compound & space group & functional & result \\
\hline
BiS2 & C2/m, monoclinic & r2SCAN+rVV10 & second-order elastic constant C46 -7.4 GPa \\
NdP5 & P21/m, monoclinic & DFT-r2SCAN & second-order elastic constant C11 96.4 GPa; second-order elastic constant C12 40.8 GPa; second-order elastic constant C13 38.4 GPa; second-order elastic constant C22 164 GPa; second-order elastic constant C23 39.0 GPa; second-order elastic constant C33 133 GPa \\
TiNb & P21/m, monoclinic & DFT-r2SCAN & second-order elastic constant C46 -4.8 GPa \\
La4BiAs2Te & P2/m & r2SCAN+rVV10 & second-order elastic constant C46 20.5 GPa \\
Ba3Mo2O8 & C2, monoclinic & r2SCAN+U & second-order elastic constant C44 21.3 GPa; second-order elastic constant C55 28.4 GPa; second-order elastic constant C66 26.7 GPa; second-order elastic constant C15 0.9 GPa; second-order elastic constant C25 -8.7 GPa; second-order elastic constant C35 -5.0 GPa \\
CdSbS2Cl & Pnma, orthorhombic & DFT-r2SCAN & second-order elastic constant C11 48.8 GPa; second-order elastic constant C12 31.9 GPa; second-order elastic constant C13 23.8 GPa; second-order elastic constant C22 85.4 GPa; second-order elastic constant C23 24.0 GPa; second-order elastic constant C33 45.5 GPa \\
Ti3Ta2Co2 & C2/m, monoclinic & DFT-r2SCAN & second-order elastic constant C44 15.2 GPa; second-order elastic constant C55 56.9 GPa; second-order elastic constant C66 64.1 GPa; second-order elastic constant C15 7.9 GPa; second-order elastic constant C25 -6.4 GPa; second-order elastic constant C35 -10.3 GPa \\
La2YZrP4 & P2/m, monoclinic & DFT-r2SCAN & second-order elastic constant C44 77.1 GPa; second-order elastic constant C55 76.8 GPa; second-order elastic constant C66 59.1 GPa; second-order elastic constant C15 -22.9 GPa; second-order elastic constant C25 23.1 GPa; second-order elastic constant C35 -0.7 GPa \\
Ba2Ca2BiSbS & I4mm, tetragonal & r2SCAN+rVV10 & second-order elastic constant C11 90.7 GPa; second-order elastic constant C12 14.5 GPa; second-order elastic constant C13 11.7 GPa; second-order elastic constant C33 82.5 GPa; second-order elastic constant C44 16.5 GPa; second-order elastic constant C66 26.5 GPa \\
IrPt2Ga8 & C2/m & DFT-r2SCAN & second-order elastic constant C11 182 GPa; second-order elastic constant C12 88.7 GPa; second-order elastic constant C13 84.6 GPa; second-order elastic constant C22 114 GPa; second-order elastic constant C23 105 GPa; second-order elastic constant C33 216 GPa \\
Sr2LaAgTe4 & P2/m, monoclinic & r2SCAN+rVV10 & second-order elastic constant C46 4.9 GPa \\
ScZnSi & Pnma, orthorhombic & DFT-r2SCAN & second-order elastic constant C11 184 GPa; second-order elastic constant C12 63.0 GPa; second-order elastic constant C13 54.1 GPa; second-order elastic constant C22 195 GPa; second-order elastic constant C23 80.5 GPa; second-order elastic constant C33 152 GPa \\
Eu2Cu(SO4)2(TeO3)2 & P-1 & DFT-r2SCAN & second-order elastic constant C11 116 GPa; second-order elastic constant C12 23.7 GPa; second-order elastic constant C13 44.2 GPa; second-order elastic constant C22 97.0 GPa; second-order elastic constant C23 39.5 GPa; second-order elastic constant C33 83.7 GPa \\
ordered InGa0.5Al0.5S3 & C2/c, monoclinic & DFT-r2SCAN & second-order elastic constant C44 22.1 GPa; second-order elastic constant C55 21.7 GPa; second-order elastic constant C66 28.2 GPa; second-order elastic constant C15 5.0 GPa; second-order elastic constant C25 13.9 GPa; second-order elastic constant C35 6.8 GPa \\
Mg3Pd2Zn4 & C2/m & DFT-r2SCAN & second-order elastic constant C46 8.0 GPa \\
ZrTiRu & Imma & DFT-r2SCAN & second-order elastic constant C11 221 GPa; second-order elastic constant C12 99.8 GPa; second-order elastic constant C13 130 GPa; second-order elastic constant C22 266 GPa; second-order elastic constant C23 150 GPa; second-order elastic constant C33 244 GPa \\
CH5FO4PSc & P212121, orthorhombic & r2SCAN+rVV10 & second-order elastic constant C44 43.8 GPa; second-order elastic constant C55 23.7 GPa; second-order elastic constant C66 26.6 GPa \\
BaCaPd2Ga2 & P-3m1 & DFT-r2SCAN & second-order elastic constant C11 96.9 GPa; second-order elastic constant C12 65.3 GPa; second-order elastic constant C13 46.5 GPa; second-order elastic constant C33 53.6 GPa; second-order elastic constant C44 12.2 GPa; second-order elastic constant C14 0.9 GPa \\
CaFe2(P2O7)2 & P-1, triclinic & r2SCAN+U & second-order elastic constant C11 158 GPa; second-order elastic constant C12 51.5 GPa; second-order elastic constant C13 52.9 GPa; second-order elastic constant C22 187 GPa; second-order elastic constant C23 56.2 GPa; second-order elastic constant C33 121 GPa \\
CoSi & P21/c, monoclinic & DFT-r2SCAN & second-order elastic constant C11 454 GPa; second-order elastic constant C12 153 GPa; second-order elastic constant C13 150 GPa; second-order elastic constant C22 453 GPa; second-order elastic constant C23 163 GPa; second-order elastic constant C33 325 GPa \\
Y7Zn3 & Amm2 & DFT-r2SCAN & second-order elastic constant C11 84.7 GPa; second-order elastic constant C12 30.8 GPa; second-order elastic constant C13 24.8 GPa; second-order elastic constant C22 79.3 GPa; second-order elastic constant C23 38.5 GPa; second-order elastic constant C33 78.6 GPa \\
CrRh4ZnGa2 & P4/mmm, tetragonal & DFT-r2SCAN & second-order elastic constant C11 339 GPa; second-order elastic constant C12 108 GPa; second-order elastic constant C13 174 GPa; second-order elastic constant C33 283 GPa; second-order elastic constant C44 119 GPa; second-order elastic constant C66 65.0 GPa \\
LaAu2O4 & C2/c & DFT-r2SCAN & second-order elastic constant C11 191 GPa; second-order elastic constant C12 113 GPa; second-order elastic constant C13 101 GPa; second-order elastic constant C22 259 GPa; second-order elastic constant C23 126 GPa; second-order elastic constant C33 181 GPa \\
CuSn4 & I4/mmm, tetragonal & DFT-r2SCAN & second-order elastic constant C11 84.1 GPa; second-order elastic constant C12 55.2 GPa; second-order elastic constant C13 42.4 GPa; second-order elastic constant C33 103 GPa; second-order elastic constant C44 7.0 GPa; second-order elastic constant C66 32.1 GPa \\
Mg2ZnMnO4 & I-42m, tetragonal & r2SCAN+U & second-order elastic constant C11 158 GPa; second-order elastic constant C12 116 GPa; second-order elastic constant C13 117 GPa; second-order elastic constant C33 153 GPa; second-order elastic constant C44 68.6 GPa; second-order elastic constant C66 67.1 GPa \\
Ba8RhIn2 & C2/m, monoclinic & DFT-r2SCAN & second-order elastic constant C44 7.1 GPa; second-order elastic constant C55 2.1 GPa; second-order elastic constant C66 10.5 GPa; second-order elastic constant C15 -1.1 GPa; second-order elastic constant C25 -1.3 GPa; second-order elastic constant C35 -0.7 GPa \\
Rb3(B12H12)Br & R-3m, rhombohedral & DFT-r2SCAN & second-order elastic constant C11 30.2 GPa; second-order elastic constant C12 10.9 GPa; second-order elastic constant C13 10.8 GPa; second-order elastic constant C33 26.2 GPa; second-order elastic constant C44 14.3 GPa; second-order elastic constant C14 1.2 GPa \\
ordered NbSe0.5S1.5 & P3m1, trigonal & r2SCAN+rVV10 & second-order elastic constant C11 178 GPa; second-order elastic constant C12 64.2 GPa; second-order elastic constant C13 10.4 GPa; second-order elastic constant C33 45.9 GPa; second-order elastic constant C44 13.2 GPa; second-order elastic constant C14 -0.3 GPa \\
BaCr(PO4)2 & P-3, trigonal & r2SCAN+U & second-order elastic constant C15 3.9 GPa \\
BiSn3S6 & P21/m, monoclinic & r2SCAN+rVV10 & second-order elastic constant C46 11.8 GPa \\
V5W5Si6 & Cm & DFT-r2SCAN & second-order elastic constant C46 -9.7 GPa \\
Ti2NbC & C2/m, monoclinic & DFT-r2SCAN & second-order elastic constant C11 322 GPa; second-order elastic constant C12 111 GPa; second-order elastic constant C13 71.5 GPa; second-order elastic constant C22 325 GPa; second-order elastic constant C23 82.0 GPa; second-order elastic constant C33 262 GPa \\